[DFT (LDA)] BaSiGe (space group P2₁3) (remark: doubtful: it includes the strain energy of another functional's geometry): energy of mixing from BaSi2 and BaGe2 in the P4332 structure = 13.44 meV/atom